Relaxed structures from a DFT study of the gas-phase ligand exchange WH(O)Cl3 + BH3 → WH2(O)Cl2 + BH2Cl

They can include metastable forms and fragments. Learned potentials proposed many of the starting structures.

The reactants' complex (1 B, 3 Cl, 4 H, 1 O and 1 W atoms, singlet), relaxed in ωB97X-D3(BJ):
10
pbc="F F F"
W 0.309 -0.155 -0.864
Cl -1.76 0.238 -1.68
Cl 1.967 -1.445 -0.034
Cl 1.323 0.131 -2.866
H -0.453 -1.622 -0.638
O 0.472 1.268 0.225
B -0.297 0.649 1.342
H -1.382 1.139 1.493
H -0.573 -0.54 0.748
H 0.394 0.336 2.272

An intermediate (1 B, 3 Cl, 4 H, 1 O and 1 W atoms, singlet), relaxed in ωB97X-D3(BJ):
10
pbc="F F F"
W -0.147 0.708 0.901
Cl -2.3 0.611 0.157
Cl 0.465 0.783 -1.626
Cl 0.646 2.796 1.083
H 1.378 0.006 0.73
O -0.277 0.141 2.468
B 0.133 -1.01 -1.139
H -0.898 -1.403 -1.592
H -0.132 -0.971 0.187
H 1.133 -1.66 -1.169
